Simulation summary

rVV10 run on Ga₂Se₂Te₃ (space group C2/m) (remark: doubtful: the cell and its end members may not have kept one structure) finished: E_mix (ref. Ga₂Se₅ and Ga₂Te₅, both C2/m) = 1.819 meV per atom